The reaction [C2H2N3]* + Ru(tmm)(CO)3 → [C2H2N3]Ru(tmm)(CO)2* + CO (Ru(tmm)(CO)3 = tricarbonyl(trimethylenemethane)ruthenium) at a full inhibitor layer of 1,2,4-triazole (bound by triazole + NH2* → C2H2N3* + NH3; 3.4 per nm²), less one molecule per cell, on amorphous Si3N4 with 4.3 NH2 and 4.3 NH per nm² (1.16 nm² cell, gas at 10 Pa) was studied in transition-state theory on optB88-vdW//r²SCAN+rVV10 (remark: not checked against measurements; its edge-sharing tetrahedra may be unusually reactive; one patch of a glass that a learned potential made; the separated products may be too high; the slab has a lower form; with estimated vibrations), where its log10 of the desorption rate constant of the gaseous product in s⁻¹ at 250 °C equals 12.6.
The reaction C2H5O* + H2 → EtOH + H* at a full inhibitor layer of ethanol (bound by EtOH + OH* → C2H5O* + H2O; 5.4 per nm²) on OH-terminated amorphous Al₂O₃ (7.2 OH nm⁻²) (1.11 nm² cell, gas at 10 Pa) was studied in transition-state theory on r²SCAN+rVV10 (remark: this method missed its lab check on layers' densities and losses; one patch of a glass that a learned potential made; the reference surface relaxed to a lower form; the slab has a lower form), where its log10 of the desorption rate constant of the gaseous product in s⁻¹ at 250 °C equals 11.4 and its log10 of the probability of reaction per gas-surface collision at 250 °C equals -18.2.
Within transition-state theory on r²SCAN+rVV10, the reaction O-H* + Ru(EtCp)2 → O-Ru(EtCp)* + EtCpH (Ru(EtCp)2 = bis(ethylcyclopentadienyl)ruthenium) at a full inhibitor layer of bis(dimethylamino)dimethylsilane (bound by SiMe2(NMe2)2 + H* → SiC4H12N* + C2H7N; 2.1 per nm²), less one molecule per cell, on OH-terminated amorphous SiO₂ (4.1 OH nm⁻²) (1.45 nm² cell, gas at 10 Pa) (remark: not checked against measurements; one patch of a glass that a learned potential made; the reference layer relaxed to a lower form; the slab has a lower form; with estimated vibrations) is found to have a log10 of the desorption rate constant of the gaseous product in s⁻¹ at 250 °C of 3.5 and a log10 of the probability of reaction per gas-surface collision at 250 °C of -23.3.
The reaction [C2H5O]* + MoCl5 → Cl* + [C2H5O]MoCl4 at a full inhibitor layer of ethanol (bound by EtOH + OH* → C2H5O* + H2O; 3.4 per nm²) on amorphous MoO3 with 4.1 OH per nm² (a model of molybdenum's native oxide) (1.46 nm² cell, gas at 10 Pa) was studied in transition-state theory on optB88-vdW//r²SCAN+rVV10 (remark: not checked against measurements; in the adsorbed product the ligand only bridges to the surface; one patch of a glass that a learned potential made; with estimated vibrations), where its log10 of the desorption rate constant of the gaseous product in s⁻¹ at 400 °C equals 12.4.